Simulation summary

Q: What does r²SCAN give for Hf₃Rh₄Cu (Pmmm)?
A: The second-order elastic constant C44 is 97.5 GPa, the second-order elastic constant C55 is 78.8 GPa and the second-order elastic constant C66 is 89.1 GPa.

Task: estimate the HSE06 result for Sr₃SbBr₃ (Pm-3m).
Answer: calculated direct band gap 2.24 eV, bandgap calculated with spin–orbit coupling (SOC) 2.07 eV and calculated direct band gap with SOC 2.07 eV